Computed values

When H⁺ release from aqueous [Ga(CH3N5)2(OH)2(H2O)2]⁺ with elimination of H2O to form dissolved [Ga(CH2N5)(CH3N5)(OH)2(H2O)] (ligand, in any protonation state: 5-aminotetrazolate) is calculated with r2SCAN-D4/SMD//B3LYP-D4 with 12 explicit outer waters (remark: the same calculation in ωB97M-V/SMD missed its lab check; the method's mean absolute error on like measurements is 2.6 log units; a structure keeps a stray imaginary mode), the −log₁₀ Ka (T = 25 °C) is 4.1.